- GaSbSeTe$_2$ (C2/m): rVV10 density of states within about 0.2 eV of the Fermi level 0.116 states/eV per atom
- Sc4SiGeS2 (I-4m2), on the lattice of Y4SiGeS2: r²SCAN density of states within about 0.2 eV of the Fermi level 0.122 states/eV per atom
- Nb$_2$TaMo$_3$ (P4mm): r²SCAN density of states within about 0.2 eV of the Fermi level 0.622 states/eV per atom, Drude plasma energy (mean over directions) 6.970 eV, Drude plasma energy (in the basal plane) 7.460 eV, Drude plasma energy (along c) 5.870 eV, resistivity times mean free path, ρλ (mean over directions) 7.831 10⁻¹⁶ Ω m², resistivity times mean free path, ρλ (in the basal plane) 6.855 10⁻¹⁶ Ω m²
- Mo$_2$CuAl$_5$ (P4/mmm): HSE density of states within about 0.2 eV of the Fermi level 0.068 states/eV per atom
- rock-salt GaTe (Fm-3m), -1% uniaxial strain along [111]: HSE density of states within about 0.2 eV of the Fermi level 0.388 states/eV per atom, mean Fermi velocity 11.61 10⁵ m/s, energy relative to the unstrained cell -0.282 meV/atom, uniaxial stress, positive in tension 0.138 GPa
- ZrIrAgIn (F-43m), on the lattice of ZrIrCuIn: SCAN density of states within about 0.2 eV of the Fermi level 0.632 states/eV per atom, mean Fermi velocity 4.147 10⁵ m/s
- TaCuSi$_2$ (P4/nmm), constrained to the HfCuSi$_2$ lattice: GGA-PBEsol density of states within about 0.2 eV of the Fermi level 0.226 states/eV per atom
- YPd5Sb (P4/mmm): optB88-vdW density of states within about 0.2 eV of the Fermi level 0.246 states/eV per atom
- MoPt (Amm2): LDA density of states within about 0.2 eV of the Fermi level 0.719 states/eV per atom
- ordered TiTa$_{0.5}$Nb$_{0.5}$Ru$_2$ (P4/mmm): rev-vdW-DF2 density of states within about 0.2 eV of the Fermi level 1.026 states/eV per atom
- ScHf$_4$Ti (Amm2), biaxial ε$_∥$ = -2.4%, (100) plane: WC density of states within about 0.2 eV of the Fermi level 0.763 states/eV per atom
- Zr$_3$Mo (Immm): r²SCAN density of states within about 0.2 eV of the Fermi level 0.948 states/eV per atom, mean Fermi velocity 3.837 10⁵ m/s
- V$_3$C$_4$ (Immm), constrained to the V$_3$B$_4$ lattice: MS-PBEl density of states within about 0.2 eV of the Fermi level 0.468 states/eV per atom
- TiRhAl (P6$_3$/mmc): r2SCAN+rVV10 density of states within about 0.2 eV of the Fermi level 0.644 states/eV per atom
- Sn5Pb3Si2 (Cm): optB86b-vdW density of states within about 0.2 eV of the Fermi level 0.143 states/eV per atom
- CaAg2Ga3 (P6/mmm): GGA-PBEsol density of states within about 0.2 eV of the Fermi level 0.269 states/eV per atom